| crystal | space group | case | theory | remark | result |
|---|---|---|---|---|---|
| rock salt GaN with Li on 2.08% of the cation sites and Hf on 4.17% of the cation sites | - | stress-free, one quasi-random Ga45Hf2LiN48 cell | r2SCAN | not checked against measurements | lattice constant a 4.240 Å |
| diamond (C) | - | rhodium substitutional (Rh_{C}), charge 0, spin 1/2, about C3v symmetry, nucleus: C with 4 C at 1.48 to 1.55 Å, 4.34 Å from the atom with the most spin, mean of 3 alike | PBEsol on HSE06 geometries | - | isotropic ¹³C hyperfine coupling a 10.5 MHz; axial ¹³C hyperfine coupling b (A∥ = a + 2b) 1.54 MHz; net spin on the atom (in its Voronoi cell) 0.018 electrons |
| bulk BP (F-43m) in which Ge substitutes for 3.12% of the P (N_Ge = 1.3×10²¹ cm⁻³) | - | periodically repeated neutral dopants, lattice constants fixed at the undoped r2SCAN values, no SOC | LAK on r²SCAN geometries | not checked against measurements | Fermi level below the valence band edge (undoped host with as many holes in rigid bands) 0.360 eV; density of states at the Fermi level (undoped host with as many holes in rigid bands) 5.9e+21 per eV per cm³ |
| pristine (0001) facet of β-phase Si3N4 | - | S atom (in F2S; bonded to 2 F, and to 2 N of the surface) of reacted SF6 (split into F2S (on N) and 4 × F (on Si)), adsorbed at an areal density of 0.67/nm² | PBEsol ΔSCF on r²SCAN+rVV10 geometries | its lab check passed, but had no case like this; the surface is metastable, as it has a lower form; other products may be lower | core-level S 2p3/2 binding energy (from the vacuum level of the adsorbate-free surface, calibrated to one measured line) 174.51 eV |
| V_Ge near the SiO2/Si0.25Ge0.75(001) interface (Si0.25Ge0.75 strain-relaxed) | - | 3.3 Å into Si0.25Ge0.75 from interface no. 2, site having 3 Ge and 1 Si atoms as bonding partners | HSE06 | one site in one model; one charge is only metastable; a nearby site is lower; a lower state of another sort isn't counted; this method missed its lab check | transition level above valence band of Si0.25Ge0.75 (+1/0) -0.25 eV; transition level below conduction band of Si0.25Ge0.75 (+1/0) 1.08 eV; transition level above valence band of amorphous SiO2 (+1/0) 4.13 eV; transition level below conduction band of amorphous SiO2 (+1/0) 3.34 eV; transition level above valence band of Si0.25Ge0.75 (-2/-3) 1.14 eV; transition level below conduction band of Si0.25Ge0.75 (-2/-3) -0.31 eV |
| alpha-Al2O3 | R-3c, no. 167 | vacancy–chlorine complex (V_{Al}–Cl_{O}), lowest-energy configuration for each charge state | HSE06 | not checked against measurements | change in formation energy at a hydrostatic volume change of -1.5% (charge -2, Fermi level at the valence band top) 268 meV; change in formation energy at a hydrostatic volume change of +1.5% (charge -2, Fermi level at the valence band top) -275 meV; change in formation energy at -2% biaxial strain in the (001) plane (charge -2, Fermi level at the valence band top) 347 meV; change in formation energy at +2% biaxial strain in the (001) plane (charge -2, Fermi level at the valence band top) -858 meV; change in formation energy at -1% strain under uniaxial stress along [100] in the most favourable orientation (charge -2, Fermi level at the valence band top) -12 meV; change in formation energy at +1% strain under uniaxial stress along [100] in the most favourable orientation (charge -2, Fermi level at the valence band top) -192 meV |
| zincblende GaP | - | zinc–magnesium complex (Zn_{Ga}–Mg_{Ga}), charge -1, spin 1/2, about Cs symmetry, nucleus: P with 4 Ga at 2.36 to 2.37 Å, 7.54 Å from the atom with the most spin | DD-PBE0 on HSE06 geometries | probably depends on the cell's size; the isotropic part lacks core polarization | isotropic ³¹P hyperfine coupling a 11.2 MHz; axial ³¹P hyperfine coupling b (A∥ = a + 2b) 12.7 MHz |
| ruthenium as an impurity at the Σ = 11 (113) symmetrical tilt boundary about [1-10] in b.c.c. molybdenum | - | occupying Mo lattice sites, 3.04 solutes per nm² | LAK + Landauer transport | the same calculation in r2SCAN missed its lab check on pure metals' clean boundaries; may not be converged | specific resistance added to the clean boundary's 0.135 fΩ m²; specific resistance 1.04 fΩ m²; mean electron reflection probability 55.1 %; Landauer conductance per area 0.5276 ×10¹⁵ S/m² |